At the PET-OMat-S (machine-learned potential) level, a (010)-oriented monoclinic SnCu2S3 surface (d_slab = 16.9 Å) shows a surface formation energy of 0.40 J/m^2.
According to PBEsol, the (11-20) surface of In4GaPAs4 (R3m) (8.4 Å film) has a surface formation energy of 0.55 J/m^2.
According to PET-OMAD-S (machine-learned potential), the (001) surface of rock-salt HfC (Fm-3m) (13.8 Å film) has a surface formation energy of 1.91 J/m^2. In experiments on HfC (phase not stated), the mean surface energy is 1.825 J/m² (1773 K, multiphase equilibrium).
According to LDA, a (010)-oriented SiC surface (Cm) (d_slab = 7.2 Å) (remark: doubtful: it includes the strain energy of another functional's geometry) has a surface formation energy of 1.24 J/m^2. Experiment gives SiC (hexagonal, P63mc) a mean surface energy of 3 J/m².
At the PBE level, a (11-20)-oriented Ga4CdAs4Se surface (R3m) (d_slab = 4.1 Å) shows a surface formation energy of 0.37 J/m^2.
At the PBE level, a (11-20)-oriented ordered YSc0.5In0.5N2 surface (R-3m) (d_slab = 8.4 Å) (remark: doubtful: it includes the strain energy of another functional's geometry) shows a surface formation energy of 2.04 J/m^2.
According to RPBE, a (0001)-oriented C40 NbSi2 surface (P6222) (d_slab = 6.6 Å) (remark: doubtful: it includes the strain energy of another functional's geometry) has a surface formation energy of 2.09 J/m^2.
At the SevenNet-l3i5 (machine-learned potential) level, a (010)-oriented marcasite-type FeSe2 surface (d_slab = 14.5 Å) shows a surface formation energy of 0.87 J/m^2.
According to PBEsol, a (110)-oriented CoFe2Mn surface (P4mm) (d_slab = 3.9 Å) has a surface formation energy of 2.94 J/m^2.
At the PBE level, a (11-20)-oriented ordered In0.5Al0.5P0.5Sb0.5 surface (R3m) (d_slab = 4.3 Å) (remark: doubtful: it includes the strain energy of another functional's geometry) shows a surface formation energy of 0.43 J/m^2.
At the MACE-MPA-0 (machine-learned potential) level, a (10-10)-oriented HfTi2CN2 surface (P-3m1) (d_slab = 8.0 Å) shows a surface formation energy of 2.94 J/m^2.
According to MACE-MPA-0 (machine-learned potential), a (001)-oriented PtCo surface (Pmma) (d_slab = 13.7 Å) has a surface formation energy of 1.77 J/m^2.